Calculated properties

Crystal  System  Functional  Remark  Result
Mo(CO)(NO)* → Mo(CO)* + NO* on Mo(321)  -  r2SCAN+rVV10//rev-vdW-DF2  the same calculation in rev-vdW-DF2 missed its lab check  reaction barrier measured from the adsorbed reactant 0.63 eV
reaction Ni(tmeda)Cl2* → Ni(tmeda)Cl* + Cl* on Ni/Si-terminated NiSi(111)  tmeda: tetramethylethylenediamine  optB88-vdW//rev-vdW-DF2  the same calculation in rev-vdW-DF2 missed its lab check; it probably has a faster way to split; further bonds break past the saddle  reaction barrier measured from the adsorbed reactant 0.11 eV; transition-state level on the energy profile, with the gas-phase reactant as zero -2.24 eV
detachment of the C(CHCH3)CHCHCHCH ring from Rh(cyclo[C(CHCH3)CHCHCHCH])* on Rh(211), with both the ring and Rh remaining adsorbed  -  RPBE//rev-vdW-DF2  close to its periodic image, so may depend on the cell's size  reaction barrier measured from the adsorbed reactant 0.53 eV
decomposition of adsorbed Ta(NH)F2 to adsorbed Ta(NH)F and adsorbed F on the nitrogen-terminated (10-11) face of ε-TaN  -  rev-vdW-DF2  this method missed its lab check; an earlier saddle may be higher  reaction barrier measured from the adsorbed reactant 0.61 eV
surface decomposition of Cu(CH3)* to Cu* + CH3* over Cu(111)  -  rev-vdW-DF2  this method missed its lab check  reaction barrier measured from the adsorbed reactant 0.51 eV
elementary step Al(C2H5)2Br* → Al(C2H5)Br* + C2H5* on Al3Sc(111) with mixed Al/Sc termination  -  optB88-vdW//rev-vdW-DF2  the same calculation in rev-vdW-DF2 missed its lab check  reaction barrier measured from the adsorbed reactant 0.56 eV; transition-state level on the energy profile, with the gas-phase reactant as zero -1.24 eV
H loss from CH2C(CH)N* to give CH2C(C)N* and H* on the Si-terminated (10-11) facet of hexagonal-phase MoSi2  -  RPBE//rev-vdW-DF2  the surface itself rearranges; the barrier may be far too high, as the path may not begin at the reactant's lowest pose  reaction barrier measured from the adsorbed reactant 1.00 eV
the reaction OH* → H* + O* on Ru(10-15) precovered with 8.9 O per nm²  1.35 nm² cell  RPBE//rev-vdW-DF2  the layer rearranges into a higher form than its reference, and a lower one may exist; the barrier may be too high, as the path starts above the reactants' lowest state; the search may have missed a lower arrangement of the layer  reaction barrier measured from the adsorbed reactant 1.44 eV; reverse activation energy relative to the separately adsorbed products 0.51 eV
reaction Mo((CH3)3CN)2(N(CH3)2)(NH2)* → Mo((CH3)3CN)2(N(CH3)2)(NH)* + H* on Mo/N-terminated β-Mo2N(001)  -  rev-vdW-DF2  this method missed its lab check; the program warned about an electronic state  reaction barrier measured from the adsorbed reactant 1.44 eV
dissociation of adsorbed cyclo[C(CH2CH3)CH2CH2CH2CH] into cyclo[C(CH2CH3)CH2CH2CHCH]* and H* on Al/Ni-terminated NiAl(110)  -  rev-vdW-DF2  this method missed its lab check  reaction barrier measured from the adsorbed reactant 1.13 eV; transition-state level on the energy profile, with the gas-phase reactant as zero 0.43 eV
cyclo[CH2CH2CH2CH2CH2CH2]* → cyclo[CH2CH2CH2CH2CH2CH]* + H* on Ir(211)  -  RPBE//rev-vdW-DF2  the reactant is unbound in this method, so this means little  reaction barrier measured from the adsorbed reactant 0.48 eV
the reaction CNH2* → NH2* + C* on Al/Rh-terminated RhAl(110)  -  optB88-vdW//rev-vdW-DF2  the same calculation in rev-vdW-DF2 missed its lab check  reaction barrier measured from the adsorbed reactant 1.57 eV
reaction Ti(CH3CH(CH2)CH3)(CH3)Cl2* → Ti(CH3C(CH2)CH3)(CH3)Cl2* + H* on Al-terminated γ-TiAl(110)  -  rev-vdW-DF2  this method missed its lab check; further bonds break past the saddle  reaction barrier measured from the adsorbed reactant 0.88 eV
SiCl2I2* dissociation to SiCl2I* and I* on C54-phase TiSi2(131) with mixed Si/Ti termination (indexed with a < b < c)  -  RPBE//rev-vdW-DF2  an adsorbate has partly split; it probably has a faster way to split  reaction barrier measured from the adsorbed reactant 0.01 eV
cyclo[C(CH2CH3)(SiCl2)CHCHCHCH](ad) → C2H5C5H4(ad) + SiCl2(ad) on CoSi2(111) (Si-terminated)  -  r2SCAN+rVV10//rev-vdW-DF2  the same calculation in rev-vdW-DF2 missed its lab check  reaction barrier measured from the adsorbed reactant 0.90 eV
reaction Cu(dmap)2* → Cu(dmap)* + dmap* on Al-terminated θ-CuAl2(001) precovered with 15.9 Al per nm²  1.83 nm² cell, dmap: 1-dimethylamino-2-propoxide  rev-vdW-DF2  this method missed its lab check on clean surfaces' barriers; an adsorbed state may be short-lived; the surface itself rearranges  reaction barrier measured from the adsorbed reactant 0.04 eV